We ran rev-vdW-DF2 on the band of the O-H stretch of OH bonded to two Zn (the higher in wavenumber of 2 such; one mode per cell) on OH-terminated amorphous InGaZnO₄ (6.9 OH nm⁻²) (lateral cell size 1.2 nm²) (remark: one small patch, and a learned potential made the glass) and found that its d_avg of the bonds involved in the stretching mode is 0.972 angstrom.
When Pt_6 cluster on the clean m-HfO₂(-111) surface (minimum-energy piled-up or vertical arrangement) is calculated with r²SCAN+rVV10, the shortest intracluster Pt–Pt distance is 2.51 angstrom, the shortest distance to a surface O atom is 2.00 angstrom, the Bader net charge on the supported cluster (positive = electron-deficient) is -0.28 e, the net spin magnetisation of the cluster by Hirshfeld partitioning is 0.2 μB and the adhesion energy relative to the free cluster frozen in its supported geometry (positive = bound) is 8.20 eV.